SrMg5Sn2 (Immm, orthorhombic), (130) face | r2SCAN | work function 3.61 eV
WSb14O24 (P1, triclinic), (001) face | r2SCAN | surface energy 0.12 J/m2
NaBa3RuO6 (R-3c, rhombohedral) | r2SCAN | density 5.95 g/cm³ | energy above competing phases -75 meV/atom | cohesive energy 5.13 eV/atom
Ta3Mo (Cmmm) | r2SCAN | density 15.28 g/cm³ | energy above competing phases 68 meV/atom | cohesive energy 7.38 eV/atom | states at Fermi level 0.98 per eV per atom
ScIn2Cl5 (C2/c, monoclinic) | r2SCAN+rVV10, averaged at 300 K | mean hole mass 1.89 mₑ
ZrTi2Ni (Cmcm, orthorhombic) | r2SCAN with the coupling to phonons | Sommerfeld coefficient γ in r2SCAN, with any correction for spin-orbit coupling 7.16 mJ/(mol K²)
BeTe (F-43m), temperature: 300, mass of: Be, mass: 84.0 | Boltzmann equation in the hybrid HSE06, with Be's mass set to 84 | share of the lattice thermal conductivity that is tunnelling between modes at 300 K by the Boltzmann equation in HSE06, with one element's mass changed 0.00 % | share of the heat-carrying phonons' scattering that is by four-phonon collisions at 300 K by the Boltzmann equation in HSE06, with one element's mass changed 10.0 % | free path beyond which half of the heat is carried at 300 K by the Boltzmann equation in HSE06, with one element's mass changed 106.7 nm | lattice thermal conductivity along a at 300 K by the Boltzmann equation in HSE06, with one element's mass changed 34.11 W/(m K) | lattice thermal conductivity along b at 300 K by the Boltzmann equation in HSE06, with one element's mass changed 34.11 W/(m K) | lattice thermal conductivity along c at 300 K by the Boltzmann equation in HSE06, with one element's mass changed 34.11 W/(m K)
ordered Ag2Te0.5S2.5 (I4/m, tetragonal), (301) face | r2SCAN+rVV10 | surface energy 0.62 J/m2
AgFe2V3O12 (P-1) | r2SCAN+U | bulk modulus 76 GPa
Ni4Be3Si (R-3m, rhombohedral) | r2SCAN | shear modulus 64 GPa | Young's modulus 174 GPa
ScGeTe4 (Cmc2_1, orthorhombic) | r2SCAN+rVV10 (remark: without scattering by electrons; metallic, and in good metals electrons carry most of the heat; the lattice part leaves out scattering by electrons, so may be too high) | lattice thermal conductivity along a at 300 K by the Boltzmann equation in r2SCAN 3.77 W/(m K) | lattice thermal conductivity along b at 300 K by the Boltzmann equation in r2SCAN 0.61 W/(m K) | lattice thermal conductivity along c at 300 K by the Boltzmann equation in r2SCAN 1.20 W/(m K) | mean lattice thermal conductivity with one isotope of each element at 300 K by the Boltzmann equation in r2SCAN 1.90 W/(m K) | lattice thermal conductivity in its best direction at 300 K by the Boltzmann equation in r2SCAN 3.77 W/(m K)
Mg2ZrCu (P4/nmm, tetragonal) | r2SCAN | density 4.31 g/cm³ | energy above competing phases 18 meV/atom | cohesive energy 3.33 eV/atom | states at Fermi level 0.37 per eV per atom